r2SCAN+U predicts that K3Mn2Cl7 (I4/mmm, #139) has a spin polarisation of a current along its best direction of 0.0 %, a largest altermagnetic splitting of 0.00 eV and a mean altermagnetic splitting of 0.000 eV.
r2SCAN gives RaBaPb2O6 (Imm2) a mass that the first step gives off as O2 of 0.9 %.
r2SCAN predicts that MnCoGa2 (I4/mmm, #139) has a density of 8.04 g/cm³, a cohesive energy of 3.59 eV/atom and a states at Fermi level of 0.28 per eV per atom.
r2SCAN+D4 predicts that HfNBr (P4/nmm, #129) has a magnetic moment of 0.00 μB/atom.
r2SCAN predicts that CaAu2GaAs (I4mm, #107) has a volume of 20.6 Å³/atom.
r2SCAN+U predicts that Ruddlesden–Popper Sr3V2O7 has a density of 5.24 g/cm³ and an energy above competing phases of 8 meV/atom.
r2SCAN+U predicts that VO2 (Cmcm, #63) has a density of 2.51 g/cm³ and an energy above competing phases of 122 meV/atom. Measurements on VO2 (P21/c) find a density of 4.68 g/cm³.
r2SCAN+rVV10 gives (AsClF2)(AsCl2F) (P1) a strongest infrared line of 615 cm⁻¹, a strength of the strongest infrared line of 442 km/mol per formula unit, a strength per volume of all the infrared lines of 7.30 km/mol per Å³, a share of the strongest infrared line in the strength of all of 32 % and a highest vibration at Γ, without the longitudinal shift of 661 cm⁻¹.
HSE06 gives FeF4 (I4_1md, #109) a largest atomic moment of 3.13 μB, a magnetisation of 0.00 T and a lead of parallel spins over the best other order of -9 meV per magnetic atom.
HSE06 gives CsAgSiCl6 (P-42_1m, #113) a theoretical least direct gap of 4.18 eV.
r2SCAN+U predicts that Na4CuMn5O10 (P-1, #2) has a largest atomic moment of 3.46 μB, a magnetisation of 0.00 T and a lead of parallel spins over the best other order of -39 meV per magnetic atom.
HSEsol predicts that RbCuHgTe2 (I-4m2, #119) has a theoretical band gap of 1.13 eV.